compound, space group, theory, result
Tl2V3Br8, C2/m, r²SCAN+U+rVV10 shifted to the HSE06 gap, refractive index at 589 nm (along b) 2.00; refractive index at 589 nm (along c) 2.01; refractive index at 589 nm (perpendicular to the bc plane) 2.08
NbAsO4, Pnna, HSE06, calculated least direct gap 4.07 eV; calculated band gap with spin-orbit coupling 3.69 eV
Ba2Pt3CuGa4, P-4m2, r²SCAN, width of hyperbolic range 0.00 eV; mean interband ε2 from 800 to 2500 nm 38
Pd10Au11Sn3, P4mm, r²SCAN, states at the Fermi level per eV per atom of its element (Pd 4d) 0.18; states at the Fermi level per eV per atom of its element (Au 5d) 0.065; states at the Fermi level per eV per atom of its element (Sn 5s) 0.066; states at the Fermi level per eV per atom of its element (Sn 5p) 0.22
EuC2O2N2, R3c, r²SCAN, nearest neighbours (C–O) 1.29 Å; nearest neighbours (C–N) 1.34 Å; nearest neighbours (Eu–O) 2.49 Å
La3GdO4Br4, P4mm, r²SCAN, mean Bader charge (La) 2.10 e; mean Bader charge (Gd) 2.14 e; mean Bader charge (O) -1.35 e; mean Bader charge (Br) -0.76 e
Na2Cu2ThS4, C2/m, r²SCAN, nearest neighbours (Cu–S) 2.34 Å; nearest neighbours (Th–S) 2.78 Å; nearest neighbours (Na–S) 2.87 Å
ZnInSn, P-1, r²SCAN, permittivity at 633 nm (ε1) -39; permittivity at 633 nm (ε2) 25